First-principles data

Ga6As3PSb2 (P1) | PBEsol+D3 | enthalpy of mixing ΔH_mix from the Imm2 end members Ga3As2Sb and Ga3P2Sb: 1.528 meV/atom
triclinic AsGa3PSb (P1) | PBEsol | enthalpy of mixing ΔH_mix from the Imm2 end members Ga3As2Sb and Ga3P2Sb: 1.668 meV/atom